Ni4GeSi (Pmn2_1), carbon interstitial defect by DFT-r2SCAN => single-atom carbon binding energy in the host -2.82 eV, partial atomic volume of a single added C atom 8.1 Å3, ΔM_tot of the cell on adding one C atom 0.00 μB